DFT results

A (010)-oriented surface of monoclinic La2NiRuO6 (space group P21/c, #14) (8.5 Å thick film) was studied in HSE, where its EA equals 3.34 eV. Within HSE, the (110) surface of Pb4SSe2Te (space group P4/mmm) (6.2 Å film) is found to have an EA of 2.98 eV. Within AM05, the (1 0 0) surface of Na<sub>2</sub>BaSiSe<sub>4</sub> (space group No. 121) (7.4 Å thick film) is found to have an EA of 2.93 eV. Within GGA-PBEsol, the (0 1 0) surface of MgInBr<sub>3</sub> (space group No. 62) (3.9 Å thick film) is found to have an EA of 2.68 eV. Within HISS, the (100) surface of Fr4OCl2 (space group I4/mmm) (8.7 Å film) is found to have an EA of 1.50 eV. Within HSE06+D3, a sheet of Hf<sub>2</sub>Zr<sub>2</sub>TiSe<sub>10</sub> (space group No. 8) (2-layer-thick film) is found to have an EA of 5.08 eV. Within LDA, the (1 0 0) surface of Rb<sub>3</sub>AuSn<sub>4</sub> (space group No. 59) (7.1 Å thick film) is found to have an EA of 1.84 eV. Within r²SCAN, the (1 0 0) surface of Ba<sub>4</sub>SbI<sub>5</sub> (space group No. 12) (10.1 Å thick film) is found to have an EA of 2.45 eV. The (010) surface of K2MgH3F (space group Immm) (10.1 Å film) was studied in HISS, where its EA equals 0.81 eV. Within HSE06+D3, a sheet of ZrTeS4 (space group P2/m) (2 layers) is found to have an EA of 4.57 eV. Within GGA-PBEsol, the (10-10) surface of In2S3 (space group R-3c) (5.7 Å film) is found to have an EA of 4.57 eV. A sheet of Zr<sub>2</sub>Pt<sub>3</sub>Se<sub>10</sub> (space group No. 12) (number of layers: 1) was studied in r2SCAN+D3(BJ), where its EA equals 4.61 eV. Within r²SCAN, the (0 1 0) surface of PbCd<sub>3</sub>S<sub>4</sub> (space group No. 8) (4.2 Å thick film) (remark: doubtful: this method may have relaxed the cell to another structure than the given one) is found to have an EA of 3.16 eV. The (0001) surface of AgSnCl<sub>3</sub> (space group No. 148) (12.0 Å thick film) was studied in GGA-PBEsol, where its EA equals 3.90 eV. The (1 1 0) surface of BaSrTe<sub>2</sub> (space group No. 123) (13.6 Å thick film) was studied in LDA, where its EA equals 2.95 eV. The (1 0 1) surface of K<sub>2</sub>OsO<sub>2</sub>Cl<sub>4</sub> (space group No. 139) (21.7 Å thick film) was studied in r²SCAN, where its EA equals 4.36 eV. A sheet of At (space group Cmce) (3 layers) was studied in MGGAC, where its EA equals 4.64 eV. Within rVV10, a sheet of NbPo2H (space group R3m) (3 layers) is found to have an EA of 3.86 eV. The (1 0 0) surface of InGa<sub>2</sub>P<sub>3</sub> (space group No. 12) (6.0 Å thick film) was studied in LDA, where its EA equals 4.32 eV. A sheet of In<sub>2</sub>ZrSe<sub>3</sub> (space group No. 11) (2-layer-thick film) was studied in HSE, where its EA equals 3.83 eV. The (1 1 0) surface of RbCl<sub>2</sub>F (space group No. 123) (11.2 Å thick film) was studied in HSE, where its EA equals 3.01 eV. The (1 0 0) surface of CsMgBi (space group No. 129) (12.5 Å thick film) was studied in r²SCAN, where its EA equals 2.40 eV. The (1 0 0) surface of AuAsO<sub>4</sub> (space group No. 82) (9.0 Å thick film) was studied in PBEsol+D3(BJ), where its EA equals 6.24 eV. Within GGA-PBEsol, the (100) surface of PbClI (space group P4/nmm) (9.5 Å film) is found to have an EA of 3.94 eV. Within HSE12s, the (1 1 0) surface of Zn<sub>3</sub>S<sub>2</sub>Se (space group No. 36) (11.3 Å thick film) is found to have an EA of 3.27 eV. The (11-20) surface of In<sub>2</sub>GaPSb<sub>2</sub> (space group No. 156) (4.4 Å thick film) was studied in WC, where its EA equals 3.58 eV. Within GGA-PBEsol, the (0 1 0) surface of Pb<sub>4</sub>SSe<sub>3</sub> (space group No. 12) (8.6 Å thick film) is found to have an EA of 3.63 eV. The (11-20) surface of MgZnS<sub>2</sub> (space group No. 156) (5.8 Å thick film) was studied in HSE, where its EA equals 2.80 eV. A sheet of Re<sub>2</sub>S<sub>3</sub>Se (space group No. 2) (number of layers: 1) was studied in r2SCAN+D3(BJ), where its EA equals 4.49 eV. The (10-10) surface of ScAl<sub>5</sub>N<sub>6</sub> (space group No. 157) (14.3 Å thick film) was studied in HISS, where its EA equals 2.14 eV. The (100) surface of CdSnWO6 (space group P42nm) (9.7 Å film) was studied in HISS, where its EA equals 4.84 eV. Within optPBE-vdW, the (1 0 0) surface of Ga<sub>3</sub>Al<sub>2</sub>P<sub>3</sub>Sb<sub>2</sub> (space group No. 44) (8.1 Å thick film) is found to have an EA of 4.25 eV.